Computed values

Task: estimate the DFT (PBEsol) result for monoclinic AlGaO3 (space group #12).
Answer: cell parameter a 12.11 Å, length of lattice vector b 3.000 Å, lattice parameter c 5.718 Å, crystal density 4.759 g/cm3, nearest-neighbor distance averaged over all atoms 1.808 Å and ∠(a, c) of the conventional cell 103.5 °